Relaxed structures from a DFT study of B on Si's site at the Si core of the Frank partial of vacancy type in SiC (P63mc)

They can include metastable forms and reference structures, such as a clean host or a free molecule. Learned potentials proposed many of the starting structures, and made any amorphous part.

The defect in the dipole's cell (BC360Si359, net moment 1 μB), relaxed in r2SCAN:
720
Lattice="15.9459 -19.0004 0.0069 16.0182 19.0004 0.1043 0 0 12.3107" pbc="T T T"
Si 19.474 -8.432 0.046
C 14.196 -6.49 0.047
C 21.253 -8.994 0.051
Si 24.798 -8.036 0.066
C 19.483 -6.543 0.064
Si 15.982 -5.93 0.061
Si 21.238 -5.86 0.07
C 16.031 -4.059 0.091
C 21.256 -3.991 0.084
C 10.709 -3.71 0.062
Si 17.795 -3.437 0.094
Si 12.549 -3.337 0.093
Si 22.994 -3.298 0.079
C 17.874 -1.563 0.122
C 23.157 -1.392 0.089
Si 16.132 -0.935 0.138
Si 21.343 -0.919 0.102
C 21.171 0.904 0.117
Si 19.473 1.554 0.13
C 8.988 2.863 0.116
C 14.291 3.41 0.148
C 19.48 3.425 0.116
Si 10.732 3.746 0.146
Si 21.238 3.997 0.11
Si 16.029 4.058 0.133
C 10.688 5.605 0.111
Si 7.118 5.747 0.065
C 16.01 5.931 0.111
C 21.274 5.851 0.092
Si 12.457 6.376 0.111
Si 17.77 6.572 0.103
C 7.127 7.655 0.064
C 12.468 8.255 0.093
C 17.768 8.464 0.086
Si 10.659 8.684 0.085
Si 15.991 9.079 0.087
C 10.662 10.566 0.069
C 12.692 -1.511 0.17
Si 10.98 -0.871 0.224
C 16.122 0.931 0.167
Si 24.421 1.297 0.203
Si 14.386 1.55 0.19
C 11.043 0.918 0.282
Si 9.222 1.022 0.391
Si 6.353 0.23 1.224
C 7.998 -3.32 1.407
Si 4.456 -2.306 1.425
C 4.49 -0.357 1.352
Si 0.789 0.324 1.442
C 16.784 -16.752 1.483
C 18.618 -14.199 1.525
C 13.235 -14.038 1.516
Si 15.033 -13.486 1.524
Si 20.407 -13.517 1.549
C 15.042 -11.569 1.547
C 9.729 -11.11 1.526
Si 13.283 -10.828 1.543
C 7.945 -8.393 1.506
Si 11.513 -8.152 1.542
C 6.164 -5.677 1.481
Si 7.97 -5.227 1.465
C 2.627 -2.902 1.455
Si 22.192 1.513 1.527
C 6.348 2.285 1.48
Si 2.665 2.878 1.477
C 20.402 -11.587 1.574
Si 18.609 -10.995 1.563
C 18.599 -9.094 1.579
C 13.265 -8.935 1.558
C 23.925 -8.744 1.603
Si 16.831 -8.456 1.575
Si 22.12 -8.302 1.595
C 16.846 -6.566 1.597
C 22.12 -6.432 1.606
C 11.519 -6.269 1.557
Si 18.612 -5.934 1.605
Si 13.339 -5.834 1.587
Si 23.869 -5.704 1.604
C 18.65 -4.06 1.627
C 13.398 -3.984 1.628
C 23.852 -3.883 1.607
Si 15.183 -3.419 1.635
Si 20.402 -3.399 1.629
Si 9.817 -3.013 1.604
Si 25.498 -2.956 1.607
C 29.11 -2.931 1.59
Si 24.248 -1.057 1.646
C 30.894 -0.305 1.567
Si 27.209 0.531 1.602
C 27.384 2.522 1.597
Si 29.197 3.029 1.601
Si 8.037 3.307 1.629
C 22.093 3.356 1.628
Si 23.892 3.749 1.623
C 8.029 5.219 1.616
C 23.938 5.611 1.631
C 18.642 5.93 1.643
Si 25.75 5.989 1.618
Si 9.776 6.098 1.642
Si 15.125 6.538 1.647
Si 20.418 6.503 1.636
C 9.797 7.983 1.626
Si 7.982 8.377 1.605
C 15.123 8.424 1.629
C 20.419 8.386 1.621
Si 23.995 8.715 1.618
Si 13.328 8.943 1.628
Si 18.656 9.076 1.622
C 13.319 10.843 1.612
C 18.642 10.975 1.608
Si 11.51 11.303 1.607
Si 22.202 11.412 1.605
Si 16.858 11.634 1.608
C 11.495 13.219 1.598
C 16.841 13.556 1.593
Si 13.216 14.091 1.595
Si 18.638 14.173 1.584
Si 14.971 16.756 1.575
C 15.278 -1.554 1.675
C 20.498 -1.536 1.653
Si 13.55 -0.916 1.707
Si 18.738 -0.937 1.662
C 25.288 0.526 1.718
C 13.567 0.926 1.739
C 18.711 0.929 1.7
Si 16.965 1.563 1.703
C 11.678 3.321 1.696
C 16.898 3.439 1.673
Si 13.409 3.99 1.683
Si 18.643 4.055 1.661
C 13.371 5.842 1.653
C 9.949 -1.181 1.792
Si 11.827 1.506 1.795
C 8.763 -0.071 2.04
C 7.281 -0.562 2.608
Si 7.18 -2.512 2.901
Si 3.564 0.306 2.927
C 14.051 -16.689 3.03
Si 15.879 -16.096 3.03
Si 8.846 -7.854 3.045
C 8.832 -5.954 3.022
Si 5.312 -4.949 3.012
C 5.345 -3.004 2.974
C 1.717 -0.324 2.971
C 3.586 2.238 3.007
Si 5.404 2.908 3.029
C 15.917 -14.171 3.057
Si 17.715 -13.554 3.068
Si 12.375 -13.315 3.058
C 17.718 -11.635 3.095
C 12.375 -11.398 3.077
Si 15.944 -10.968 3.09
Si 21.265 -10.883 3.121
Si 10.633 -10.577 3.068
C 15.937 -9.073 3.108
C 21.254 -8.993 3.128
C 10.599 -8.684 3.074
Si 14.179 -8.367 3.101
Si 19.475 -8.432 3.124
Si 24.799 -8.037 3.144
C 14.197 -6.489 3.124
C 19.484 -6.543 3.142
C 24.802 -6.165 3.144
Si 15.983 -5.929 3.138
Si 21.239 -5.861 3.146
Si 10.66 -5.574 3.094
Si 26.523 -5.26 3.144
C 10.708 -3.71 3.14
Si 23.004 -3.314 3.148
C 26.499 -3.329 3.142
Si 28.169 -2.33 3.132
C 23.172 -1.431 3.146
C 28.108 -0.268 3.116
Si 29.979 0.356 3.116
B 24.97 1.312 3.108
C 24.672 2.882 3.141
Si 26.553 3.288 3.144
C 5.383 4.872 3.081
Si 7.118 5.748 3.142
C 7.128 7.656 3.142
C 10.663 10.566 3.147
C 21.305 10.843 3.146
C 15.974 10.982 3.15
Si 14.174 11.554 3.148
Si 19.539 11.585 3.144
C 14.147 13.496 3.136
C 19.528 13.506 3.126
Si 15.928 14.189 3.13
C 15.903 16.118 3.115
Si 17.727 16.751 3.098
C 16.033 -4.059 3.168
C 21.261 -3.995 3.16
Si 17.797 -3.436 3.17
Si 12.548 -3.338 3.171
C 17.877 -1.563 3.197
C 12.69 -1.512 3.247
Si 16.136 -0.937 3.213
Si 21.398 -0.906 3.181
C 16.131 0.928 3.238
C 21.447 0.933 3.212
Si 19.624 1.555 3.213
C 8.987 2.864 3.193
C 14.295 3.41 3.224
C 19.508 3.419 3.196
Si 10.732 3.746 3.223
Si 21.266 3.972 3.187
Si 16.034 4.057 3.209
C 26.582 5.213 3.156
C 10.688 5.605 3.188
C 21.284 5.838 3.171
C 16.011 5.93 3.187
Si 23.081 6.316 3.156
Si 12.457 6.376 3.188
Si 17.771 6.57 3.179
C 23.079 8.194 3.156
C 12.468 8.255 3.171
C 17.768 8.463 3.163
Si 10.659 8.684 3.163
Si 21.324 8.951 3.157
Si 15.991 9.079 3.164
Si 10.979 -0.871 3.301
Si 14.392 1.55 3.264
C 11.041 0.917 3.359
Si 9.221 1.022 3.469
Si 6.353 0.23 4.302
C 4.49 -0.357 4.431
Si 7.969 -5.227 4.543
C 7.997 -3.32 4.485
C 2.626 -2.901 4.534
Si 4.455 -2.306 4.503
Si 0.792 0.324 4.525
C 25.317 0.517 4.483
C 16.786 -16.752 4.563
C 18.619 -14.199 4.603
C 13.237 -14.036 4.593
Si 15.035 -13.486 4.599
Si 20.407 -13.517 4.627
C 15.042 -11.568 4.623
C 9.73 -11.109 4.604
Si 18.609 -10.994 4.64
Si 13.284 -10.827 4.618
C 13.265 -8.934 4.632
C 7.945 -8.392 4.584
Si 11.513 -8.151 4.618
C 11.519 -6.268 4.633
C 6.164 -5.677 4.558
Si 24.26 -1.062 4.628
Si 27.23 0.53 4.635
C 6.348 2.285 4.558
Si 2.666 2.879 4.556
C 20.402 -11.586 4.652
C 18.6 -9.094 4.657
C 23.926 -8.744 4.681
Si 16.831 -8.455 4.653
Si 22.12 -8.302 4.672
C 16.847 -6.565 4.674
C 22.121 -6.433 4.683
Si 18.614 -5.933 4.682
Si 13.339 -5.834 4.664
Si 23.87 -5.705 4.684
C 18.653 -4.059 4.702
C 13.398 -3.984 4.705
C 23.855 -3.885 4.686
Si 15.182 -3.419 4.711
Si 20.405 -3.394 4.699
Si 9.816 -3.013 4.682
Si 25.503 -2.961 4.682
C 29.114 -2.933 4.673
C 15.277 -1.555 4.749
C 20.509 -1.528 4.717
Si 18.747 -0.935 4.73
C 30.903 -0.304 4.653
C 18.744 0.931 4.746
C 27.389 2.523 4.681
Si 29.201 3.03 4.68
Si 8.037 3.308 4.707
C 16.903 3.438 4.745
C 22.1 3.351 4.742
Si 23.895 3.749 4.679
Si 18.65 4.052 4.735
C 8.029 5.219 4.694
C 23.94 5.612 4.676
C 13.371 5.842 4.73
C 18.644 5.928 4.717
Si 25.752 5.99 4.698
Si 9.776 6.098 4.719
Si 15.125 6.537 4.723
Si 20.42 6.501 4.707
C 9.797 7.983 4.704
Si 7.982 8.377 4.683
C 15.123 8.424 4.706
C 20.419 8.385 4.696
Si 23.995 8.717 4.693
Si 13.329 8.943 4.706
Si 18.657 9.076 4.698
C 13.319 10.844 4.69
C 18.642 10.975 4.685
Si 11.51 11.302 4.685
Si 22.202 11.412 4.682
Si 16.858 11.634 4.685
C 11.496 13.219 4.678
C 16.84 13.556 4.671
Si 13.218 14.09 4.674
Si 18.638 14.173 4.662
Si 14.975 16.756 4.657
Si 13.549 -0.917 4.782
C 13.566 0.925 4.809
Si 16.984 1.562 4.758
C 11.678 3.321 4.773
Si 13.409 3.99 4.758
C 9.948 -1.181 4.87
Si 11.827 1.506 4.87
Si 22.221 1.509 4.891
C 8.762 -0.071 5.117
C 7.281 -0.562 5.686
Si 7.18 -2.512 5.979
Si 3.564 0.305 6.007
Si 24.495 1.287 5.99
C 14.046 -16.69 6.11
Si 15.876 -16.097 6.108
C 15.915 -14.171 6.134
Si 17.714 -13.555 6.145
Si 12.386 -13.296 6.136
Si 10.637 -10.574 6.145
Si 8.846 -7.853 6.122
C 8.832 -5.953 6.099
Si 5.312 -4.949 6.09
C 5.345 -3.004 6.051
C 1.717 -0.324 6.053
C 3.586 2.238 6.085
Si 5.404 2.908 6.107
C 17.718 -11.635 6.172
C 12.385 -11.384 6.155
Si 15.943 -10.968 6.167
Si 21.265 -10.883 6.199
C 15.936 -9.073 6.185
C 21.253 -8.994 6.206
C 10.6 -8.682 6.152
Si 14.178 -8.368 6.178
Si 19.475 -8.432 6.201
Si 24.798 -8.037 6.223
C 14.196 -6.489 6.201
C 19.483 -6.543 6.219
C 24.801 -6.166 6.224
Si 15.983 -5.93 6.215
Si 21.239 -5.859 6.222
Si 10.66 -5.574 6.172
Si 26.521 -5.261 6.223
C 16.032 -4.059 6.244
C 21.259 -3.99 6.235
C 10.709 -3.71 6.217
Si 17.797 -3.436 6.244
Si 12.548 -3.338 6.247
Si 23 -3.302 6.217
C 26.493 -3.33 6.222
Si 28.159 -2.332 6.209
C 23.174 -1.401 6.201
C 28.067 -0.269 6.188
Si 29.964 0.357 6.192
C 24.713 3.101 6.22
Si 26.554 3.328 6.224
C 5.383 4.872 6.159
C 26.608 5.249 6.233
Si 7.118 5.747 6.221
C 21.277 5.847 6.25
Si 23.079 6.314 6.224
C 7.127 7.656 6.22
C 23.079 8.193 6.228
C 12.468 8.255 6.248
C 17.769 8.463 6.239
Si 10.659 8.684 6.241
Si 21.324 8.951 6.232
Si 15.991 9.079 6.241
C 10.663 10.566 6.225
C 21.305 10.843 6.223
C 15.974 10.982 6.227
Si 14.174 11.554 6.226
Si 19.539 11.585 6.221
C 14.146 13.496 6.216
C 19.528 13.506 6.204
Si 15.928 14.189 6.209
C 15.902 16.118 6.196
Si 17.726 16.751 6.178
C 17.877 -1.562 6.265
C 12.69 -1.512 6.323
Si 16.135 -0.935 6.284
Si 21.367 -0.909 6.27
C 16.131 0.93 6.296
Si 14.391 1.55 6.331
Si 19.542 1.552 6.315
C 8.987 2.864 6.271
C 14.294 3.41 6.299
C 19.492 3.422 6.28
Si 10.732 3.746 6.3
Si 21.25 3.987 6.271
Si 16.032 4.057 6.282
C 10.688 5.605 6.265
C 16.011 5.93 6.262
Si 12.457 6.376 6.265
Si 17.771 6.571 6.253
Si 10.979 -0.871 6.378
C 11.041 0.917 6.434
C 21.272 0.918 6.37
Si 9.221 1.023 6.545
Si 6.353 0.23 7.38
C 4.491 -0.358 7.51
C 16.782 -16.753 7.641
C 6.164 -5.677 7.636
Si 7.97 -5.227 7.62
C 7.998 -3.32 7.563
C 2.627 -2.902 7.613
Si 4.456 -2.307 7.581
Si 0.783 0.324 7.604
C 25.244 0.472 7.617
C 6.348 2.285 7.636
Si 2.664 2.878 7.634
C 18.618 -14.2 7.68
C 13.234 -14.037 7.671
Si 15.032 -13.488 7.678
Si 20.406 -13.517 7.705
C 15.043 -11.569 7.702
C 20.402 -11.587 7.73
C 9.732 -11.102 7.681
Si 18.608 -10.995 7.718
Si 13.286 -10.823 7.697
C 18.599 -9.095 7.734
C 13.266 -8.931 7.712
Si 16.83 -8.456 7.73
C 7.944 -8.393 7.661
Si 22.119 -8.302 7.75
Si 11.513 -8.15 7.697
C 11.519 -6.268 7.711
Si 13.339 -5.833 7.742
Si 24.223 -1.094 7.735
C 30.881 -0.305 7.733
Si 27.17 0.535 7.705
C 16.84 13.556 7.749
Si 18.638 14.173 7.74
Si 14.967 16.756 7.735
C 23.925 -8.744 7.759
C 16.844 -6.567 7.752
C 22.118 -6.433 7.76
Si 18.61 -5.936 7.76
Si 23.864 -5.703 7.76
C 18.646 -4.063 7.779
C 13.398 -3.984 7.782
C 23.841 -3.882 7.762
Si 15.183 -3.418 7.788
Si 20.397 -3.405 7.778
Si 9.817 -3.013 7.76
Si 25.494 -2.968 7.763
C 29.105 -2.929 7.752
C 15.278 -1.553 7.824
C 20.486 -1.547 7.797
Si 18.726 -0.938 7.808
C 18.667 0.926 7.831
Si 16.939 1.563 7.839
C 27.367 2.522 7.754
Si 29.187 3.027 7.756
Si 8.037 3.307 7.785
C 11.678 3.321 7.849
C 16.889 3.44 7.824
C 22.089 3.362 7.815
Si 23.88 3.799 7.759
Si 13.408 3.99 7.834
Si 18.634 4.06 7.812
C 8.029 5.218 7.771
C 23.934 5.644 7.762
C 13.371 5.842 7.807
C 18.639 5.934 7.795
Si 25.755 6.001 7.773
Si 9.777 6.098 7.797
Si 15.124 6.538 7.799
Si 20.415 6.509 7.785
C 9.797 7.983 7.782
Si 7.982 8.377 7.761
C 15.123 8.424 7.783
C 20.418 8.39 7.774
Si 23.994 8.716 7.771
Si 13.328 8.943 7.783
Si 18.655 9.077 7.776
C 13.318 10.843 7.768
C 18.641 10.976 7.763
Si 11.509 11.303 7.763
Si 22.202 11.412 7.76
Si 16.857 11.634 7.763
C 11.494 13.219 7.756
Si 13.215 14.091 7.753
C 9.95 -1.181 7.947
Si 13.55 -0.916 7.857
C 13.566 0.926 7.882
Si 11.826 1.506 7.945
Si 22.146 1.515 7.956
C 8.764 -0.071 8.195
C 7.283 -0.562 8.764
C 5.345 -3.004 9.129
Si 7.18 -2.512 9.057
C 1.713 -0.325 9.129
Si 3.563 0.305 9.083
Si 24.417 1.284 9.119
C 14.035 -16.691 9.187
Si 15.871 -16.098 9.186
C 15.913 -14.173 9.213
Si 17.713 -13.556 9.223
Si 12.381 -13.299 9.213
C 12.383 -11.385 9.232
Si 15.943 -10.969 9.246
Si 10.636 -10.573 9.224
C 10.6 -8.681 9.231
Si 8.846 -7.855 9.201
C 8.832 -5.954 9.177
Si 10.661 -5.574 9.25
Si 5.313 -4.949 9.168
C 3.585 2.237 9.163
Si 5.404 2.908 9.184
C 5.383 4.872 9.236
C 17.717 -11.636 9.25
Si 21.265 -10.883 9.277
C 15.936 -9.074 9.263
C 21.253 -8.994 9.284
Si 14.178 -8.366 9.257
Si 19.473 -8.433 9.279
Si 24.797 -8.035 9.3
C 14.196 -6.489 9.279
C 19.481 -6.545 9.297
C 24.797 -6.162 9.301
Si 15.982 -5.93 9.294
Si 21.236 -5.864 9.301
Si 26.517 -5.262 9.302
C 16.03 -4.059 9.323
C 21.251 -3.998 9.314
C 10.71 -3.71 9.295
Si 17.794 -3.439 9.323
Si 12.55 -3.337 9.325
Si 22.987 -3.307 9.301
C 26.485 -3.334 9.301
Si 28.142 -2.328 9.289
C 17.869 -1.565 9.347
C 23.142 -1.408 9.294
Si 21.337 -0.923 9.341
C 28.007 -0.263 9.274
Si 29.938 0.36 9.275
C 8.988 2.863 9.349
C 24.692 3.097 9.286
Si 26.536 3.322 9.296
Si 21.237 3.998 9.337
C 26.6 5.244 9.309
C 10.689 5.605 9.343
Si 7.117 5.747 9.298
C 16.008 5.932 9.341
C 21.273 5.853 9.328
Si 23.076 6.322 9.31
Si 12.457 6.376 9.343
Si 17.768 6.574 9.332
C 7.127 7.655 9.297
C 23.077 8.197 9.311
C 12.468 8.255 9.326
C 17.768 8.465 9.318
Si 10.659 8.684 9.318
Si 21.322 8.954 9.311
Si 15.991 9.08 9.319
C 10.662 10.567 9.302
C 21.304 10.844 9.301
C 15.973 10.983 9.305
Si 14.173 11.555 9.304
Si 19.538 11.585 9.299
C 14.145 13.497 9.292
C 19.528 13.506 9.282
Si 15.927 14.189 9.286
C 15.899 16.118 9.273
Si 17.725 16.75 9.255
C 12.693 -1.511 9.401
Si 16.128 -0.935 9.364
C 16.106 0.93 9.382
C 21.181 0.906 9.399
Si 14.377 1.551 9.413
Si 19.471 1.555 9.376
C 14.288 3.411 9.378
C 19.479 3.426 9.354
Si 10.733 3.746 9.378
Si 16.025 4.059 9.362
Si 10.981 -0.871 9.456
C 11.044 0.918 9.513
Si 9.223 1.023 9.623
Si 6.354 0.23 10.457
C 7.998 -3.32 10.64
C 4.491 -0.358 10.586
C 16.78 -16.753 10.717
C 13.231 -14.04 10.748
C 7.944 -8.394 10.74
C 6.165 -5.677 10.714
Si 7.97 -5.227 10.698
C 2.627 -2.902 10.689
Si 4.456 -2.307 10.658
Si 0.782 0.324 10.679
C 6.349 2.285 10.713
Si 2.663 2.878 10.71
C 18.617 -14.2 10.758
Si 15.03 -13.489 10.755
Si 20.406 -13.517 10.782
C 15.042 -11.571 10.779
C 20.401 -11.587 10.807
C 9.729 -11.106 10.759
Si 18.608 -10.995 10.796
Si 13.286 -10.823 10.774
C 18.599 -9.095 10.812
C 13.266 -8.931 10.789
C 23.924 -8.745 10.836
Si 16.83 -8.457 10.808
Si 22.119 -8.302 10.828
Si 11.513 -8.15 10.775
C 16.844 -6.567 10.83
C 22.117 -6.433 10.839
C 11.519 -6.268 10.79
Si 18.609 -5.937 10.838
Si 13.339 -5.833 10.82
Si 23.863 -5.7 10.84
C 23.838 -3.876 10.844
Si 9.817 -3.013 10.837
Si 25.487 -2.955 10.839
C 29.102 -2.928 10.826
Si 24.193 -1.085 10.839
C 30.877 -0.305 10.805
C 25.115 0.524 10.816
Si 27.117 0.554 10.816
C 27.353 2.523 10.833
Si 29.181 3.024 10.833
Si 23.881 3.772 10.845
C 8.029 5.218 10.849
C 23.929 5.626 10.847
Si 7.982 8.376 10.838
C 13.318 10.843 10.845
C 18.641 10.976 10.841
Si 11.509 11.302 10.84
Si 22.202 11.412 10.839
Si 16.857 11.634 10.841
C 11.494 13.218 10.833
C 16.841 13.556 10.826
Si 13.214 14.092 10.829
Si 18.638 14.173 10.817
Si 14.964 16.756 10.81
C 18.644 -4.064 10.859
C 13.398 -3.984 10.861
Si 15.183 -3.418 10.868
Si 20.394 -3.409 10.858
C 15.278 -1.553 10.907
C 20.479 -1.551 10.878
Si 13.55 -0.915 10.939
Si 18.719 -0.938 10.889
C 18.641 0.927 10.909
Si 21.99 1.531 10.918
Si 16.923 1.563 10.92
Si 8.038 3.307 10.862
C 11.678 3.321 10.929
C 16.884 3.441 10.902
C 22.079 3.357 10.879
Si 13.408 3.99 10.915
Si 18.629 4.062 10.89
C 13.371 5.842 10.886
C 18.637 5.936 10.874
Si 25.751 5.995 10.852
Si 9.777 6.098 10.875
Si 15.124 6.538 10.879
Si 20.413 6.511 10.865
C 9.797 7.983 10.859
C 15.123 8.424 10.862
C 20.417 8.391 10.853
Si 23.994 8.715 10.852
Si 13.328 8.943 10.861
Si 18.655 9.078 10.855
C 9.951 -1.181 11.025
C 13.567 0.927 10.97
Si 11.827 1.506 11.028
C 8.765 -0.07 11.273
C 7.283 -0.562 11.841
Si 7.18 -2.512 12.134
Si 5.313 -4.949 12.245
C 5.345 -3.004 12.206
C 1.716 -0.325 12.202
Si 3.564 0.305 12.159
C 3.586 2.237 12.239
C 14.039 -16.691 12.261
Si 15.873 -16.098 12.262
C 15.913 -14.172 12.29
Si 17.713 -13.555 12.301
Si 12.383 -13.298 12.291
C 17.717 -11.636 12.328
C 12.384 -11.385 12.309
Si 15.942 -10.969 12.323
Si 10.636 -10.576 12.301
C 15.936 -9.074 12.341
C 10.599 -8.683 12.308
Si 14.178 -8.368 12.335
Si 8.846 -7.854 12.278
C 8.832 -5.954 12.255
Si 10.661 -5.574 12.328
C 28.022 -0.266 12.348
Si 29.947 0.359 12.347
Si 5.404 2.908 12.262
C 5.383 4.872 12.314
C 15.901 16.118 12.347
Si 17.726 16.75 12.331
Si 21.265 -10.883 12.354
C 24.799 -6.165 12.375
Si 26.518 -5.26 12.377
C 26.486 -3.33 12.375
Si 28.147 -2.331 12.364
C 24.706 3.106 12.382
Si 26.544 3.325 12.377
C 26.605 5.246 12.389
Si 23.08 6.307 12.396
C 23.08 8.188 12.392
Si 21.324 8.949 12.391
C 21.305 10.842 12.379
C 15.974 10.982 12.383
Si 14.174 11.554 12.381
Si 19.539 11.584 12.377
C 14.146 13.496 12.368
C 19.528 13.505 12.359
Si 15.927 14.189 12.363
